Simulation summary

With r²SCAN, we obtain for AlB5N6 in P-62m (remark: doubtful: it includes the strain energy of another functional's geometry) a ΔE_mix vs. P-6m2 BN and P-6m2 AlN of 161.1 meV atom⁻¹.